Calculated properties

The (11-20) surface of BaZnSn (P6_3/mmc, No. 194) (4.6 Å film) was studied in DFT (PBEsol), where its ionization potential equals 3.10 eV.
Within HSE06 hybrid DFT, the (11-20) surface of BaV2F6 (P-31m, No. 162) (11.0 Å film) (remark: not the ground state) is found to have a highest spin magnetic moment among all atomic sites of 2.450 μB.
The (001) surface of WPt8 (I4/mmm, No. 139) (5.8 Å film) was studied in r2SCAN+SOC, where its workfunction equals 5.41 eV.
Within DFT-LDA, the (010) surface of Cd3Se2Te (Imm2, No. 44) (13.2 Å film) is found to have a computed band-gap energy of 0.87 eV.
Within r2SCAN meta-GGA, Ba2Pb2TaNb3O12 (I4mm, No. 107) is found to have a cell volume per atom of 13.6 Å3/atom.
The (001) surface of Ca2BiF (P2_1/c, No. 14) (3.4 Å film) was studied in r2SCAN+SOC (remark: doubtful: it includes the strain energy of another functional's geometry), where its surface formation energy equals 0.48 J/m2.
Within optB86b-vdW, the (010) surface of W2Ga2Al7 (C2/m, No. 12) (12.2 Å film) is found to have a workfunction of 4.17 eV.
The (001) surface of Rb2PdH2 (I4/mmm, No. 139) (12.7 Å film) was studied in HSE06 hybrid DFT, where its surface formation energy equals 0.09 J/m2.
Within r2SCAN+D3(BJ)-ATM+SOC, the (10-10) surface of La6RhSn2 (P-62m, No. 189) (22.0 Å film) is found to have a workfunction of 2.48 eV.
The (110) surface of La5Cu4Zn (P4/mmm, No. 123) (7.6 Å film) was studied in HSE06 hybrid DFT, where its average DOS within approximately ±0.2 eV of the Fermi level equals 0.803 states/eV per atom.
Within HSE06 hybrid DFT, the (110) surface of Lu3Ru2Ge3 (Cmcm, No. 63) (7.8 Å film) (remark: doubtful: it includes the strain energy of another functional's geometry) is found to have a surface formation energy of 1.88 J/m2.
HgZn2CdS4 (Pm, No. 6) was studied in DFT (PBEsol), where its longitudinal sound velocity v_l (polycrystalline) equals 4.271 km/s, its v_t (polycrystal) equals 2.072 km/s and its elastic Debye temperature θ_D equals 247.1 K.
Ti3Nb3C2 (Pmm2, No. 25) was studied in r2SCAN meta-GGA, where its enthalpy of formation equals -0.45 eV atom⁻¹.
TaSi3C4 (P3m1, No. 156) was studied in optB88-vdW (remark: doubtful: the average over energy may be far from the value at the Fermi level itself, and can even change the other way), where its average DOS within approximately ±0.4 eV of the Fermi level equals 0.277 states/eV per atom.
Within PET-OMat-S (machine-learned potential), PbCd4Te5 (I4/m, No. 87) is found to have a cell volume per atom of 30.2 Å3/atom.
Within DFT-LDA, a sheet of tolbachite (CuCl2) (C2/m, No. 12) (5 layers) is found to have an average DOS within approximately ±0.2 eV of the Fermi level of 0.986 states/eV per atom, a spin polarization around the Fermi energy of -0.73 % and a highest spin magnetic moment among all atomic sites of 0.045 μB.
The (010) surface of Ga2Al3P3Sb2 (Imm2, No. 44) (10.1 Å film) was studied in r2SCAN+SOC (remark: doubtful: it includes the strain energy of another functional's geometry), where its surface formation energy equals 0.86 J/m2.
Within HSEsol, the (100) surface of CsLiMgS2 (I-4m2, No. 119) (8.3 Å film) is found to have a computed smallest valence-to-conduction band gap at the same k-point of 3.953 eV.
Within r2SCAN meta-GGA, Li3Nb2VCo3Al3 (Cc, No. 9) (remark: doubtful: the gap is so narrow that the bands may be inverted) is found to have an electron effective mass m* of 2.01 mₑ.
MnPb2 (I4/mcm, No. 140) was studied in DFT (PBEsol) (remark: not the ground state), where its average DOS within approximately ±0.4 eV of the Fermi level equals 0.770 states/eV per atom, its spin polarization around the Fermi energy equals -28.77 % and its highest spin magnetic moment among all atomic sites equals 3.224 μB.
Within HSE06 hybrid DFT, the (10-10) surface of Cs2CaCdI6 (P-3m1, No. 164) (7.1 Å film) is found to have a computed smallest valence-to-conduction band gap at the same k-point of 3.711 eV.
Within PET-OMAD-S+D3(BJ) (machine-learned potential), GaAl3BAs5 (R3m, No. 160) is found to have a lowest zone-center optical phonon frequency (negative if imaginary) of 43.94 cm-1.
Within r2SCAN meta-GGA, the (110) surface of MoNiAu2 (P4mm, No. 99) (7.8 Å film) is found to have an average DOS within approximately ±0.2 eV of the Fermi level of 0.661 states/eV per atom.
CaAlSi (I4_1md, No. 109) was studied in optB88-vdW, where its average DOS within approximately ±0.4 eV of the Fermi level equals 0.356 states/eV per atom.
Sr2GeO4 (P21/c) was studied in rigid-ion Morse (force field), where its cell volume per atom equals 15.5 Å3/atom.
Within SevenNet-l3i5 (machine-learned potential), the (11-20) surface of Ru3Pt2Ni (P3m1) (8.1 Å film) is found to have a surface formation energy of 1.93 J/m2.
In (P4_132, No. 213) was studied in DFT (PBEsol), where its average DOS within approximately ±0.4 eV of the Fermi level equals 0.419 states/eV per atom.
Within DFT-LDA, the (10-10) surface of Al3As2Sb (P6_3mc, No. 186) (10.7 Å film) is found to have an electron affinity (EA) of 3.99 eV.
A Ba_i^{0} center in BaB6 (Pm-3m, No. 221) (56-atom cell, Ba-rich) was studied in optB88-vdW (remark: doubtful: it includes the strain energy of another functional's geometry), where its formation enthalpy equals 10.13 eV.
Within r2SCAN+SOC, the (101) surface of VWSn (I4/mmm, No. 139) (12.5 Å film) (remark: doubtful: it includes the strain energy of another functional's geometry) is found to have a surface formation energy of 2.14 J/m2.
The (100) surface of Co2Cu5 (C2/m, No. 12) (12.3 Å film) was studied in DFT (PBEsol), where its surface formation energy equals 2.15 J/m2.
Within r2SCAN+D3(BJ), an Y_Sr center in Na2SrO2 (P-3m1, No. 164) (1 in 6) is found to have a ΔE_sub of 0.10 eV.